Calculated properties

pristine copper (100) substrate, Cl atom (bonded to 4 Cu of the surface) of the adsorbed product of the step SiH2Cl2 → SiH2Cl* + Cl*, surface coverage 0.99 nm⁻²; r2SCAN ΔSCF on r2SCAN+rVV10 geometries (remark: its lab check passed, but had no case like this; the product may have lower forms); Cl 2p3/2 binding energy (referenced to the Fermi level, calibrated to one measured line) 198.71 eV
beta-Si₃N₄ (0001) (clean surface), Cl atom (in Cl2HSi; bonded to Si, and to Si of the surface) of reacted SiHCl3 (split into Cl2HSi (on N and Si) and Cl (on Si)), surface coverage 0.67 nm⁻²; PBEsol ΔSCF on r2SCAN+rVV10 geometries (remark: its lab check passed, but had no case like this; the surface is metastable, as it has a lower form; other products may be lower); Cl 2p3/2 core ionization energy (relative to the vacuum level of the surface with no adsorbate, calibrated using one experimental peak) 206.42 eV
OH-terminated α-cristobalite SiO₂(101) bearing 4.9 single Si–OH groups per square nanometer, Cl atom (in C3H9ClSbSiTe; bonded to Sb) of the adsorbed product of the step O-SbCl2* + Te(SiMe3)2 → O-SbCl(Te(SiMe3))* + SiMe3Cl (earlier: SbCl3 binds at O-H and loses Cl as HCl), surface coverage 0.61 nm⁻²; HSE06 ΔSCF on r2SCAN+rVV10 geometries (remark: its lab check passed, but had no case like this; the product may have lower forms; less sure, as electrons probably drifted into a level that the hole pulls down); Cl 2p3/2 core ionization energy (relative to the vacuum level of the surface with no adsorbate, calibrated using one experimental peak) 204.28 eV
amorphous HfO₂ with 6.7 OH groups/nm², Cl atom (in AlCl2; bonded to Al) of the adsorbed product of the step O-H* + AlCl3 → O-AlCl2* + HCl, surface coverage 0.84 nm⁻²; PBEsol ΔSCF on r2SCAN+rVV10 geometries (remark: its lab check passed, but had no case like this; one small patch, and a learned potential made the glass; the product may have lower forms); Cl 2p3/2 core ionization energy (relative to the vacuum level of the surface with no adsorbate, calibrated using one experimental peak) 203.51 eV
bare Ir(111), Cl atom (bonded to Ge) of intact adsorbed GeCl4, coverage 0.98 per nm²; r2SCAN ΔSCF on r2SCAN+rVV10 geometries (remark: its lab check passed, but had no case like this; partly dissociated, with a bond stretched by over 18%; at best metastable, as a reacted form is lower; a charge-transfer final state, so the main line may lie higher); Cl 2p3/2 binding energy (referenced to the Fermi level, calibrated to one measured line) 198.14 eV
bare, distorted (100) surface of cubic TaN, Cl atom (bonded to Si, and to Ta of the surface; one of 2 alike) of intact adsorbed SiH2Cl2, surface coverage 0.65 nm⁻²; r2SCAN ΔSCF on r2SCAN+rVV10 geometries (remark: its lab check passed, but had no case like this; the thin slab distorts; the surface is metastable, as it has a lower form; the slab is probably too thin, so it may be 0.4 eV off; at best metastable, as a reacted form is lower); Cl 2p3/2 binding energy (referenced to the Fermi level, calibrated to one measured line) 199.86 eV
bare non-crystalline Al₂O₃, Cl atom (bonded to Ti, and to Al of the surface; one of 2 alike) of intact adsorbed TiCl4, surface coverage 0.90 nm⁻²; HSE06 ΔSCF on r2SCAN+rVV10 geometries (remark: its lab check passed, but had no case like this; one small patch, and a learned potential made the glass; at best metastable, as a reacted form is lower); Cl 2p3/2 core ionization energy (relative to the vacuum level of the surface with no adsorbate, calibrated using one experimental peak) 205.38 eV
bare NiAl(110) surface, Cl atom (bonded to Nb) of intact adsorbed NbCl5, surface coverage 1.08 nm⁻²; r2SCAN ΔSCF on r2SCAN+rVV10 geometries (remark: its lab check passed, but had no case like this; a charge-transfer final state, so the main line may lie higher); Cl 2p3/2 binding energy (referenced to the Fermi level, calibrated to one measured line) 197.42 eV
adsorbate-free In₂O₃(111) in the bixbyite structure, Cl atom (bonded to 2 In of the surface) of reacted HCl (split into Cl (on In) and H (on O)), surface coverage 0.56 nm⁻²; PBEsol ΔSCF on r2SCAN+rVV10 geometries (remark: its lab check passed, but had no case like this; other products may be lower); Cl 2p3/2 core ionization energy (relative to the vacuum level of the surface with no adsorbate, calibrated using one experimental peak) 203.56 eV
clean Si(111)-(2×2) adatom–rest-atom surface, Cl atom (bonded to Hf, and to Si of the surface) of intact adsorbed HfCl4, surface coverage 0.65 nm⁻²; PBEsol ΔSCF on r2SCAN+rVV10 geometries (remark: its lab check passed, but had no case like this; the real surface's full reconstruction is left out; partly dissociated, with a bond stretched by over 18%; at best metastable, as a reacted form is lower); Cl 2p3/2 core ionization energy (relative to the vacuum level of the surface with no adsorbate, calibrated using one experimental peak) 204.11 eV
pristine tungsten (110) substrate, Cl atom (bonded to 3 W of the surface) of reacted SiH3Cl (split into SiH3 (on W) and Cl (on W)), surface coverage 0.88 nm⁻²; r2SCAN ΔSCF on r2SCAN+rVV10 geometries (remark: its lab check passed, but had no case like this; other products may be lower); Cl 2p3/2 binding energy (referenced to the Fermi level, calibrated to one measured line) 199.61 eV
bare zinc-blende ZnS(110), Cl atom (in Cl3Si; bonded to Si, and to Zn of the surface) of reacted SiCl4 (split into Cl3Si (on S and Zn) and Cl (on Zn)), surface coverage 0.82 nm⁻²; HSE06 ΔSCF on r2SCAN+rVV10 geometries (remark: its lab check passed, but had no case like this; other products may be lower); Cl 2p3/2 core ionization energy (relative to the vacuum level of the surface with no adsorbate, calibrated using one experimental peak) 205.22 eV